Computed values

- B33 AlZr: DFT (PBEsol) density of states within about 0.2 eV of the Fermi level 0.757 states/eV per atom
- GaCuPdMg (F-43m), cell parameters taken from MgPdCuSi: DFT (PBEsol) density of states within about 0.2 eV of the Fermi level 0.289 states/eV per atom, mean Fermi velocity 11.04 10⁵ m/s